DFT results

Within LAK on r²SCAN geometries, a Ga atom (bonded to 4 O; 3.30 Å from the defect) at an O vacancy holding two H (charge 0; as two H on metals; the missing O was bonded to 1 In, 1 Ga and 1 Zn; nearest metals Zn at 2.6 Å, In at 2.6 Å, Ga at 2.7 Å, Zn at 2.9 Å and Zn at 3.2 Å) in InGaZnO$_4$ in a low-density amorphous state at 5.53 g/cm³ (remark: such values missed their lab check; a learned potential made the glass; the sign means little, as η is near 1) is found to have a ⁷¹Ga C_Q of 15.2 MHz. H$_2$ on the (110) surface of molybdenum was studied in RPBE//rev-vdW-DF2 (remark: the same calculation in rev-vdW-DF2 missed its lab check), where its adsorption energy, with more negative values meaning stronger binding equals -0.21 eV. Within optB88-vdW//r²SCAN+rVV10, pyridine adsorbed on a-SiO$_2$ (4.1 OH/nm²) (1.45 nm² periodic slab model) (remark: not checked against measurements; one patch of a glass that a learned potential made; the slab has a lower form) is found to have an adsorption energy for molecular (undissociated) adsorption, negative if favourable of -1.32 eV. V_S near the a-Al$_2$O$_3$/1L-MoS$_2$ interface (in monolayer MoS$_2$, 1.5 Å from interface 2, coordinated by 3 Mo) was studied in HSE06+D3(BJ) (remark: one site in one model; a nearby site is lower; a lower state of another sort isn't counted; a broken-symmetry spin state; this method missed its lab check; includes rebonding), where its vertical level above valence band of monolayer MoS2 (charge -1 to -2) equals 2.32 eV, its reorganisation energy released in charge state -2 after vertical charge transition from -1 equals 0.22 eV, its vertical level above valence band of monolayer MoS2 (charge -2 to -1) equals 1.95 eV, its reorganisation energy released in charge state -1 after vertical charge transition from -2 equals 0.15 eV and its configuration-coordinate difference ΔQ between the -1 and -2 charge states equals 3.6 amu^½ Å. rs-MgO (16-f.u. supercell, 1 Mg replaced with Be) ((001) film clamped to the lattice of TiN, space group Cm, pseudocubic axes a ≤ b) was studied in PBEsol (remark: the same calculation in r2SCAN+rVV10 missed its lab check; r2SCAN+rVV10 missed a lab check of how strain shifts anatase's soft mode), where its wavenumber of the soft transverse optical phonon polarised along a equals 372 1/cm, its soft phonon frequency for polarization along b equals 372 1/cm, its wavenumber of the soft transverse optical phonon polarised along c equals 372 1/cm, its ratio of the soft-mode dielectric strength to the ionic permittivity along a equals 0.14, its soft-mode fraction of the ionic dielectric tensor component ε$_{ion}$,bb equals 0.14 and its proportion of the ionic dielectric response along c arising from the soft phonon equals 0.13. SiIN(CH3)2 adsorbed on Si/Ti-terminated C54-TiSi2(131) (axes a < b < c) was studied in rev-vdW-DF2 (remark: a bond is so stretched that an adsorbate may be little more than its pieces; some starts fell apart, so it may be short-lived), where its minimum adsorbate–surface N–Ti distance equals 2.42 angstrom, its shortest Si(adsorbate)–Si(surface) bond length equals 2.34 angstrom, its minimum adsorbate–surface Si–Ti distance equals 2.67 angstrom, its minimum adsorbate–surface I–Ti distance equals 2.72 angstrom, its d_C–N of the adsorbed species equals 1.48 angstrom and its d_N–Si of the adsorbed species equals 1.80 angstrom. Within CCSD(T)//ωB97X-D3(BJ), gaseous VF4 (name: vanadium tetrafluoride) (remark: not checked against measurements; a large triples correction) is found to have an anion vertical electron detachment energy (VEDE) of 4.02 eV. Within PBEsol, a rutile TiO$_2$ supercell (8 formula units) containing 1 oxygen vacancy and 2 La substituting for Ti (most stable configuration found, (001)-oriented film, +2% in-plane biaxial strain, P1 symmetry) (remark: not checked against measurements; the rutile cell is partly reconstructed) is found to have a strain energy relative to the unstrained cell of 17.5 meV per formula unit and a ½(σ$_{11}$ + σ$_{22}$) in the film plane (positive when tensile) of 3.7 GPa. the gas-phase dissociative electron attachment e⁻ + SiMeI2 → SiMeI⁻ + I was studied in r²SCAN-D4//ωB97X-D3(BJ) (remark: not checked against measurements), where its thermodynamic threshold energy at 0 K equals 0.88 eV. Within r²SCAN on r²SCAN+rVV10 geometries, a surface O atom (bonded to H and Zn, and to Ga of the adsorbate; donating an H bond to O; 0.5 Å above the adsorbate-free surface's top heavy atom) beside the adsorbed product of the step O-H* + GaEt3 → O-GaEt2* + C2H6 on hydroxylated wurtzite ZnO(0001) (5.6 bridging OH/nm²) (surface coverage 0.92 nm⁻²) (remark: the slab has an unscreened polarization field; the product may have lower forms) is found to have a Bader atomic charge q(O) in the electronic ground state of -1.33 e and a Q$_{Bader}$ of O (final state, incl. core-hole charge) of -0.87 e. an isolated pair of neutral Mg and Mo atoms (lowest electronic state found, relative to the separate atoms) was studied in scalar-relativistic MP2 (remark: not checked against measurements), where its energy relative to the separated atoms at R = 2.4 Å equals 0.196 eV, its energy relative to the separated atoms at R = 2.6 Å equals -0.179 eV and its energy relative to the separated atoms at R = 2.8 Å equals -0.314 eV. Within transition-state theory on r²SCAN+rVV10, the reaction Ru(EtCp)2 → C14H17Ru* + H* (by C-H scission; Ru(EtCp)2 = bis(ethylcyclopentadienyl)ruthenium) at a full inhibitor layer of 1-octanethiol (bound by OctSH → C8H17S* + ½ H2; 6.1 per nm²), less one molecule per cell, on bare Cu(111) (1.48 nm² cell, gas at 10 Pa) (remark: not checked against measurements; a structure isn't fully relaxed; from a constrained structure, not a true saddle; with estimated vibrations) is found to have a log₁₀ of the Arrhenius prefactor for the surface reaction starting from the adsorbed state, in s⁻¹, at 250 °C of 13.9 and a decadic logarithm of the rate coefficient in s⁻¹ for reaction out of the adsorbed state at 250 °C of -21.3.